First-principles data

α-AuSe (space group C2/m) was studied in DFT-HSE06, where its calculated VBM–CBM gap equals 0.0 eV. As measured, AuSe (β, C2/m) has a band gap of 0.7 eV (bulk). Within DFT-r2SCAN, the (102) face of ErCrCoSi2 (space group P4/nmm) is found to have an electron work function of 3.8 eV. Within r2SCAN+rVV10, TiO2(CO2) (space group P-1) is found to have a calculated VBM–CBM gap of 2.6 eV. Zn2PN3 (space group P63mc) was studied in DFT-r2SCAN, where its atomic volume equals 10 Å^3/atom. Within r2SCAN+U, MnInF5 (space group Pbam) is found to have an enthalpy of formation of -2.8 eV atom⁻¹. Ba2CuO3 (space group Immm) was studied in DFT-HSE06, where its calculated minimum direct energy gap equals 3.10 eV, its mass density equals 6.29 g/cm³ and its decomposition energy (negative if stable) equals -40 meV/atom. MgCuAl4 (space group Cmcm) was studied in DFT-r2SCAN, where its enthalpy of formation equals -0.1 eV atom⁻¹. The (110) surface of Mn22IrB6 (space group Fm-3m) was studied in DFT-r2SCAN, where its surface energy equals 2.2 J m-2.